At the TASK level, trigonal Sn$_{2}$PtS$_{6}$ (P$\bar{3}$m1) shows a computed smallest direct gap of 1.999 eV.
At the r²SCAN level, orthorhombic CoPd$_{2}$ (Immm) (biaxial ε$_{∥}$ = +1.5%, (001) plane) shows a density of states within about 0.2 eV of the Fermi level of 0.611 states/eV per atom, a mean Fermi velocity of 4.929 10⁵ m/s, a spin polarisation near the Fermi level of -59.47 %, a largest spin moment on one atom of 2.261 μB, an energy relative to the unstrained cell of 5.183 meV/atom and a mean in-plane stress, positive in tension of 3.998 GPa.
According to PET-MAD-S 1.6 (machine-learned potential), monoclinic BaSrPb$_{2}$Te$_{4}$ (P2/m) has a shear modulus (Hill average) of 20.73 GPa, a Young's modulus (Hill average) of 52.13 GPa, a Poisson's ratio (Hill average) of 0.258, a longitudinal speed of sound in a polycrystal of 3.163 km/s, a transverse speed of sound in a polycrystal of 1.807 km/s and an elastic Debye temperature of 178.4 K.
At the PBEsol level, TaNi7 (Fm-3m) shows a volume of 11 Å³/atom.
At the HSE06 level, rhombohedral Mn$_{2}$SbBi (R$\bar{3}$m) shows a formation energy of -0.1 eV/atom.
At the PET-OMat-S (machine-learned potential) level, ScTiRh2 (P4/mmm) (remark: without LO-TO splitting) shows a highest zone-center phonon frequency of 297 cm-1.
In the lab, Cr2B (tetragonal, I4/mcm) at ambient pressure shows a band gap of 0 eV (metallic, no gap). At the PBEsol level, Cr2B (I4/mcm) (at 1.5 GPa) shows a computed band gap of 0.0 eV.
At the r2SCAN+rVV10 level, monoclinic MnPSe$_{4}$ (C2/m) shows a computed band gap of 0.0 eV.